Formula	Symmetry	Theory	Result
Sr3InO	C2/c	r2SCAN+rVV10	C46 4.4 GPa
Na₈Bi₂Se	Immm, No. 71	r2SCAN+rVV10	formation energy -0.67 eV atom⁻¹